Simulation summary

| crystal | space group | system | lab value | method | remark | computed VBM–CBM gap [eV] |
|---|---|---|---|---|---|---|
| orthorhombic VW$_{3}$C$_{4}$ | Cmm2 | - | - | DFT-HSE06 | - | 0.0 |
| rock-salt indium arsenide | Fm$\bar{3}$m | +2% (001) biaxial strain, out-of-plane dimension fixed | unstrained InAs (phase not stated): band gap = 0.36 eV (typical value) | AM05 | - | 0.0 |
| orthorhombic SnHgAg$_{2}$S$_{2}$Se$_{2}$ | Fmm2 | - | - | HSE12s | - | 0.7 |
| monoclinic RbC$_{2}$N$_{2}$Br | C2/m | - | - | DSH | - | 9.4 |
| rhombohedral Sc$_{2}$GeSe$_{4}$ | R$\bar{3}$m | - | - | HISS+SOC | - | 0.0 |
| BaPdO3 | R-3 | - | - | DFT-HSE06 | - | 2.4 |
| In4GaP3Sb2 | R3m | - | - | BLYP+D3 | - | 0.0 |
| orthorhombic Mo$_{5}$Si | Cmmm | - | - | DFT-r2SCAN | - | 0.0 |
| Sc2HgAl | P4/mmm | - | - | DFT-HSE06 | - | 0.0 |
| BrCl | Cmcm | - | - | r2SCAN+D3(BJ) | doubtful: it relaxed to a cell whose proportions differ from the given one's by over 8% | 2.0 |
| CaPb2SnTe4 | P2/m | +2.4% uniaxial strain along [001] | - | optPBE-vdW | - | 0.7 |
| orthorhombic Ta$_{2}$Hf$_{2}$CN$_{3}$ | Pmmm | - | - | OFR2 | - | 0.0 |